Simulation summary

According to HSE06, a substitutional bromine impurity at the sulfur site in tetragonal Cs2 I5 S1 Ta1 in I4mm, tetragonal (substituted fraction x = 1/4) has a calculated electronic gap between occupied and empty levels of 1.013 eV, a cell spin magnetic moment of 1 μB and a highest spin moment of any atom of 0.721 μB. At the HISS level, In2NAs in P1 shows a calculated electronic gap between occupied and empty levels of 0.032 eV.